First-principles data

formula & symmetry & case & functional & remark & result \\
\hline
4H-carborundum & P6₃mc, hexagonal & complex of As on the Si site and antisite Si on the C sublattice, 4H polytype, charge -1, on the C site with 4 Si at 1.88 to 1.90 Å and the Si site with 4 C at 1.88 to 1.89 Å, atom: Si with 3 Si at 2.17 to 2.19 Å and 1 As at 2.23 Å, part of the defect & HSE06 ΔSCF on r²SCAN geometries & such values missed their lab check; the frozen core may make Si's shifts 10 to 20% too large & Si 2p core-level binding energy shift relative to the average over Si sites in the perfect crystal -2.82 eV \\
amorphous Ga-Zn mixed oxide with a molar Ga-to-Zn ratio of 1:1 & - & O atom (bonded to 2 Ga and 1 Zn at 1.83 to 1.94 Å), defect-free, melt-quenched sample 5 & LAK on r²SCAN geometries & such values missed their lab check; a learned potential made the glass & ¹⁷O QCC (C_Q) 4.88 MHz \\
trimolybdenum silicide & Pm3̄n, cubic & Ta in solid solution, chemical potentials bounded by the elemental phases or spontaneous vacancy formation, competing compounds not considered & RPBE on r²SCAN geometries & the same calculation in r2SCAN missed its lab check; this route is in doubt & Mo-rich equilibrium activation enthalpy of diffusion via V_Mo, with its most stable site as the zero of energy 5.04 eV; Q (V_Mo mechanism, equilibrium, Si-rich, from the most stable site) 4.63 eV \\
the reaction Al(C2H5)2(Cp)* → Al(C2H5)(Cp)* + C2H5* on Al/Cu-terminated η2-CuAl(001) (axes b < c < a) & - & - & rev-vdW-DF2 & this method puts whole depositions too far uphill; an adsorbate's ring lies on the surface, and has nearly left its metal & surface reaction energy ΔE, each adsorbate in its own cell -0.23 eV \\
monoclinic zirconium(IV) oxide & P2₁/c, monoclinic & complex of Cl on the O site and N on the O site, charge -1, spin 1/2, on the O site with 4 Zr at a mean 2.21 Å and the O site with 3 Zr at a mean 2.09 Å, about C1 symmetry, nucleus: Zr with 6 O at 2.10 to 2.28 Å and 1 Cl at 2.42 Å, with the most spin & r²SCAN on HSE06 geometries & hardly checked against measurements for such a metal; much of the isotropic part may be the PAW potential's error; the isotropic part is numerically unsure by about 3 MHz; the orbital term is left out, and may be large; the isotropic part lacks core polarization; in a test radical the isotropic part was over 25% off the all-electron value & ⁹¹Zr isotropic hyperfine coupling constant 47.6 MHz \\
amorphous Ga-Zn mixed oxide with a molar Ga-to-Zn ratio of 5:1 & - & Ga atom (bonded to 4 O; 3.60 Å from the defect) at an O vacancy (charge +2; the missing O was bonded to 3 Ga; nearest metals Ga at 1.9 Å, Ga at 2.8 Å, Ga at 2.9 Å, Ga at 3.1 Å and Ga at 3.6 Å) & HSE06 on r²SCAN geometries & such values missed their lab check; a learned potential made the glass; includes a lasting rearrangement of the glass & quadrupole interaction constant C_Q of the ⁷¹Ga nucleus -16.5 MHz \\
*CH₃CCHC → *CH₂CCHC + *H over Ir(100) & - & - & rev-vdW-DF2 & this method missed its lab check & activation barrier relative to the adsorbed reactant 0.72 eV \\
fluorinated monoclinic HfO₂(001) with 7.6 bridging F per nm², then modified by replacing O with 2 F at 0.9 per nm² & - & recoil ejection of HfF3 from the surface, outward-normal kick to the whole HfF₃ group incl. shared ligands, 4 Hf-O and 3 F-Hf bonds to the surface, Hf 2.30 Å below the highest atom, 1.06 nm² cell, 0 K & r²SCAN molecular dynamics & not checked against measurements & est. post-escape outward K.E. of HfF₃O (recoil energy 24.61 eV) 1.86 eV \\